| formula | symmetry | system | theory | remark | result |
|---|---|---|---|---|---|
| Ag2PbO2 | C2/c | -4.5% biaxial strain in the (001) plane | GLLB-SC | doubtful | harmonic mean of the directional hole effective masses 0.951 m_0 |
| HfO2 | P3221 | - | DFT (r2SCAN) | - | relative energy (rutile phase = 0) 377.8 meV per atom |
| WCrN₂ | P3m1 | - | PET-OMat-S (machine-learned potential) | - | E_form -0.4 eV per atom |
| AlB3N4 | Imm2 | at 1.5 GPa | GFN1-xTB (tight binding) | - | electron effective mass 0.92 m_0 |
| Cd₃S₂Se | P3m1 | - | DFT (LDA) | - | mean atomic volume 25 A^3/atom |
| Al₆PAs₅ | P3m1 | - | GFN1-xTB (tight binding) | - | lowest Γ-point phonon frequency excluding acoustic modes (imaginary reported as negative) 36.65 cm^-1 |
| GeSSe | - | two-dimensional crystal | hybrid DFT (HSE06) | - | VBM depth below vacuum 6.3 eV |
| ordered Sn₀.₂₅Ge₀.₇₅ | R3m | -1.5% [112̄0] uniaxial strain | DFT (r2SCAN) | - | mean atomic volume 26 A^3/atom |